Formula & Symmetry & Theory & E_f [eV/atom] \\
\hline
Ta11Ru4 & P42/mnm & DFT (r2SCAN) & -0.29 \\
rhombohedral ClCuO2Sr2 & R-3m, no. 166 & DFT (r2SCAN) & -2.39 \\
Be2GeSiP4 & I-4 & r2SCAN+rVV10 & -0.40 \\
orthorhombic CuO4Ru & Pnc2, no. 30 & DFT (r2SCAN) & -0.85 \\
Ag2HgSnTeSe3 & Cm & HSE06+D3 & -0.24 \\
orthorhombic Cu2Gd & Imma, no. 74 & DFT (r2SCAN) & -0.20 \\
monoclinic Mn2O8Te3 & C2/c, no. 15 & r2SCANh & -1.43 \\
tetragonal Au4LaPd2 & I4/mmm, no. 139 & DFT (r2SCAN) & -0.56 \\